Simulation summary

According to binary-encounter-Bethe (BEB) theory on Hartree-Fock orbitals with an ωB97M-V threshold, gaseous Ni(CO)3(thf) (name: tricarbonyl(tetrahydrofuran)nickel) (remark: not checked against measurements; its ionization threshold is unsure; Hartree-Fock's electronic state may differ from DFT's) has a peak total electron-impact ionisation cross-section of 21.5 Å² and an E(σ_max) for electron-impact ionization of 96 eV.

According to binary-encounter-Bethe (BEB) theory on Hartree-Fock orbitals with an ωB97M-V threshold, gaseous GeH(SiH3) (name: hydrido(silyl)germanium) (remark: not checked against measurements) has a peak total electron-impact ionisation cross-section of 9.21 Å² and an E(σ_max) for electron-impact ionization of 54 eV.

At the binary-encounter-Bethe (BEB) theory on Hartree-Fock orbitals with an ωB97M-V threshold level, gaseous TeCl (name: tellurium monochloride) (remark: not checked against measurements) shows a peak total electron-impact ionisation cross-section of 8.29 Å² and an E(σ_max) for electron-impact ionization of 58 eV.

According to binary-encounter-Bethe (BEB) theory on Hartree-Fock orbitals with an ωB97M-V threshold, gaseous Mo(PhEt)(CO)2 (name: dicarbonyl(ethylbenzene)molybdenum) (remark: not checked against measurements; Hartree-Fock's electronic state may differ from DFT's) has a peak total electron-impact ionisation cross-section of 28.8 Å² and an E(σ_max) for electron-impact ionization of 77 eV.

According to binary-encounter-Bethe (BEB) theory on Hartree-Fock orbitals with an ωB97M-V threshold, gaseous InCl(OtBu) (name: (tert-butoxo)chloroindium) (remark: not checked against measurements) has a peak total electron-impact ionisation cross-section of 18.5 Å² and an E(σ_max) for electron-impact ionization of 78 eV.

At the binary-encounter-Bethe (BEB) theory on Hartree-Fock orbitals with an ωB97M-V threshold level, gaseous ZnCl(dmae) (name: chloro(2-dimethylaminoethoxo)zinc) (remark: not checked against measurements) shows a peak total electron-impact ionisation cross-section of 18.8 Å² and an E(σ_max) for electron-impact ionization of 83 eV.

At the binary-encounter-Bethe (BEB) theory on Hartree-Fock orbitals with an ωB97M-V threshold level, gaseous SnHEt2 (name: diethylhydridotin) (remark: not checked against measurements) shows a peak total electron-impact ionisation cross-section of 15.9 Å² and an E(σ_max) for electron-impact ionization of 66 eV.

According to binary-encounter-Bethe (BEB) theory on Hartree-Fock orbitals with an ωB97M-V threshold, gaseous GeF(NH2)2 (name: diamidofluorogermanium) (remark: not checked against measurements) has a peak total electron-impact ionisation cross-section of 8.69 Å² and an E(σ_max) for electron-impact ionization of 84 eV.

According to binary-encounter-Bethe (BEB) theory on Hartree-Fock orbitals with an ωB97M-V threshold, gaseous Ti(MeCp)F3 (name: trifluoro(methylcyclopentadienyl)titanium) (remark: not checked against measurements; Hartree-Fock's electronic state may differ from DFT's) has a peak total electron-impact ionisation cross-section of 17.2 Å² and an E(σ_max) for electron-impact ionization of 92 eV.

At the binary-encounter-Bethe (BEB) theory on Hartree-Fock orbitals with an ωB97M-V threshold level, gaseous CdS (name: cadmium monosulfide) (remark: not checked against measurements) shows a peak total electron-impact ionisation cross-section of 9.96 Å² and an E(σ_max) for electron-impact ionization of 55 eV.

According to binary-encounter-Bethe (BEB) theory on Hartree-Fock orbitals with an ωB97M-V threshold, gaseous BH(OH) (name: hydrido(hydroxo)boron) (remark: not checked against measurements) has a peak total electron-impact ionisation cross-section of 4.08 Å² and an E(σ_max) for electron-impact ionization of 78 eV.

At the binary-encounter-Bethe (BEB) theory on Hartree-Fock orbitals with an ωB97M-V threshold level, gaseous AsCl2(SH) (name: dichloro(sulfanyl)arsine) (remark: not checked against measurements) shows a peak total electron-impact ionisation cross-section of 13.4 Å² and an E(σ_max) for electron-impact ionization of 66 eV.

According to binary-encounter-Bethe (BEB) theory on Hartree-Fock orbitals with an ωB97M-V threshold, gaseous MoMeF3 (name: trifluoro(methyl)molybdenum) (remark: not checked against measurements; Hartree-Fock's electronic state may differ from DFT's) has a peak total electron-impact ionisation cross-section of 9.65 Å² and an E(σ_max) for electron-impact ionization of 100 eV.

At the binary-encounter-Bethe (BEB) theory on Hartree-Fock orbitals with an ωB97M-V threshold level, gaseous IrBr2 (name: iridium dibromide) (remark: not checked against measurements; Hartree-Fock's electronic state may differ from DFT's) shows a peak total electron-impact ionisation cross-section of 12.4 Å² and an E(σ_max) for electron-impact ionization of 66 eV.

At the binary-encounter-Bethe (BEB) theory on Hartree-Fock orbitals with an ωB97M-V threshold level, gaseous SiHClBrI (name: bromochloroiodosilane) (remark: not checked against measurements) shows a peak total electron-impact ionisation cross-section of 14.8 Å² and an E(σ_max) for electron-impact ionization of 62 eV.

At the binary-encounter-Bethe (BEB) theory on Hartree-Fock orbitals with an ωB97M-V threshold level, gaseous Si(SiH3)Cl (name: chloro(silyl)silicon) (remark: not checked against measurements) shows a peak total electron-impact ionisation cross-section of 11.3 Å² and an E(σ_max) for electron-impact ionization of 59 eV.

According to binary-encounter-Bethe (BEB) theory on Hartree-Fock orbitals with an ωB97M-V threshold, gaseous HfF(OH)3 (name: fluorotrihydroxohafnium) (remark: not checked against measurements; Hartree-Fock's electronic state may differ from DFT's) has a peak total electron-impact ionisation cross-section of 9.69 Å² and an E(σ_max) for electron-impact ionization of 100 eV.

According to binary-encounter-Bethe (BEB) theory on Hartree-Fock orbitals with an ωB97M-V threshold, gaseous CrS2 (name: chromium disulfide) (remark: not checked against measurements; its ionization threshold is unsure; Hartree-Fock's electronic state may differ from DFT's; spin-contaminated) has a peak total electron-impact ionisation cross-section of 10.7 Å² and an E(σ_max) for electron-impact ionization of 64 eV.

At the binary-encounter-Bethe (BEB) theory on Hartree-Fock orbitals with an ωB97M-V threshold level, gaseous Si(iBu)F3 (name: trifluoro(isobutyl)silane) (remark: not checked against measurements) shows a peak total electron-impact ionisation cross-section of 14.6 Å² and an E(σ_max) for electron-impact ionization of 90 eV.

At the binary-encounter-Bethe (BEB) theory on Hartree-Fock orbitals with an ωB97M-V threshold level, gaseous MoO2Br (name: bromodioxomolybdenum) (remark: not checked against measurements; Hartree-Fock's electronic state may differ from DFT's) shows a peak total electron-impact ionisation cross-section of 9.85 Å² and an E(σ_max) for electron-impact ionization of 81 eV.

At the binary-encounter-Bethe (BEB) theory on Hartree-Fock orbitals with an ωB97M-V threshold level, gaseous P(tBu) (name: (tert-butyl)phosphorus) (remark: not checked against measurements) shows a peak total electron-impact ionisation cross-section of 14.4 Å² and an E(σ_max) for electron-impact ionization of 69 eV.

According to binary-encounter-Bethe (BEB) theory on Hartree-Fock orbitals with an ωB97M-V threshold, gaseous Ge(SiCl3)Cl3 (name: trichloro(trichlorosilyl)germane) (remark: not checked against measurements) has a peak total electron-impact ionisation cross-section of 22.3 Å² and an E(σ_max) for electron-impact ionization of 72 eV.

At the binary-encounter-Bethe (BEB) theory on Hartree-Fock orbitals with an ωB97M-V threshold level, gaseous SnH2(NMe2)2 (name: bis(dimethylamido)dihydridotin) (remark: not checked against measurements) shows a peak total electron-impact ionisation cross-section of 20.1 Å² and an E(σ_max) for electron-impact ionization of 72 eV.

At the binary-encounter-Bethe (BEB) theory on Hartree-Fock orbitals with an ωB97M-V threshold level, gaseous TiCl3(OtBu) (name: (tert-butoxo)trichlorotitanium) (remark: not checked against measurements; Hartree-Fock's electronic state may differ from DFT's) shows a peak total electron-impact ionisation cross-section of 23.3 Å² and an E(σ_max) for electron-impact ionization of 77 eV.